r²SCAN+D3(BJ) predicts that monoclinic AuAgBr5 [#12] (under biaxial strain of +0.8% in the (100) plane) has a volume of 32 Å³ per atom.
PET-MAD-S 1.6 (machine-learned potential) predicts that ThCr2Si2-type BaRh2As2 (+2% [001] uniaxial strain) has a volume of 22 Å³ per atom.